| crystal | space group | functional | remark | enthalpy of formation [eV atom⁻¹] |
|---|---|---|---|---|
| tetragonal CuIn4AlSe8 | P-42m | r²SCAN | - | -0.71 |
| orthorhombic TiCu5 | Cmmm | AM05 | doubtful: it includes the strain energy of another functional's geometry | 0.02 |
| monoclinic Cu2Al2SeTe3 | C2 | r²SCAN | - | -0.49 |
| orthorhombic Cd2HgSTe2 | Imm2 | revTPSS | doubtful: it includes the strain energy of another functional's geometry | -0.28 |
| monoclinic TaNb3C2Se4 | Cm | HSE06+D3(BJ) | - | -0.94 |
| tetragonal Zr2Cu3 | P4/nmm | r²SCAN | - | -0.13 |
| KSnP | R3m | RPA@r2SCAN | - | -0.44 |
| tetragonal Ca4BiTeSBr | I-4m2 | GGA-PBEsol | - | -1.60 |
| Hf2PtSe4Te2 | Cm | DFT-LDA | doubtful: it includes the strain energy of another functional's geometry | -0.81 |
| hexagonal Mg2CdO3 | P-6m2 | GGA-PBEsol | - | -2.09 |
| tetragonal TaW2Ga | P4/mmm | GGA-PBEsol | - | 0.08 |
| trigonal NaLiPdF6 | P312 | SevenNet-0 (machine-learned potential) | - | -2.03 |
| monoclinic AlGa2SbO7 | Cm | optB88-vdW | doubtful: it includes the strain energy of another functional's geometry | -1.97 |
| monoclinic Na3GaP2O8 | C2/m | SevenNet-0+D3(BJ) (machine-learned potential) | - | -2.30 |
| trigonal GaAl3AsP3 | P3m1 | SCAN+rVV10 | - | -0.63 |
| Ga2B4N3P3 | C222 | PET-OMAD-S (machine-learned potential) | - | -0.31 |
| monoclinic KTlS | P2_1/m | r2SCAN+rVV10+SOC | - | -0.89 |
| tetragonal Na2CdSnTe4 | I-4 | HSE | - | -0.64 |
| ThOHI | R-3m | vdW-DF2 | - | -2.37 |
| hexagonal LaGeAl | P-6m2 | r²SCAN | - | -0.79 |
| trigonal Hf2ZrCN2 | P3m1 | TPSS | doubtful: it includes the strain energy of another functional's geometry | -1.64 |
| monoclinic MgAs2S6 | C2/m | MACE-MPA-0 (machine-learned potential) | - | -0.17 |
| Ta2WTiC2 | Pm | LAK | doubtful: it includes the strain energy of another functional's geometry | -0.59 |
| monoclinic Ga2BAlN3As | Pm | DFT-LDA | - | -0.77 |
| trigonal Li2ThBr6 | P-31m | r2SCAN+D3(BJ) | - | -2.06 |
| tetragonal Cu6TaVSe8 | P-4m2 | r²SCAN | - | -0.59 |
| ZrTiWSi6 | P2 | MS-PBEl | doubtful: it includes the strain energy of another functional's geometry | -0.39 |
| CaPbF6 | R-3 | SevenNet-l3i5 (machine-learned potential) | - | -2.61 |
| HfScSi | Ima2 | BEEF-vdW | - | -0.59 |
| tetragonal BaCu2As2 | P4/nmm | HSE | - | -0.62 |
| Ga2SiSe | I-42d | TM | doubtful: the cell isn't fully relaxed | -0.20 |
| PtPN | P213 | HSE | - | -0.33 |